Compound  Space group  System  Theory  Strain perpendicular to the slip plane at a shear strain of 1.4% [%]  Strain perpendicular to the slip plane at a shear strain of 3.5% [%]  Strain perpendicular to the slip plane at a shear strain of 7% [%]  Strain perpendicular to the slip plane at a shear strain of 10.5% [%]  Strain perpendicular to the slip plane at a shear strain of 14% [%]  Strain perpendicular to the slip plane at a shear strain of 17.5% [%]
aluminium nitride  P6$_{3}$mc, No. 186  ordered alloy formed by replacing 1 out of every 2 Al atoms with Ga, wurtzite phase, neutral P3m1 AlGaN$_{2}$ cell with complete (0001) layers of Ga, sheared on the (10$\bar{1}$0) plane in the [$\bar{1}$2$\bar{1}$0] direction, remaining stresses relaxed to zero  r²SCAN  0.0  0.1  0.4  0.9  1.4  2.0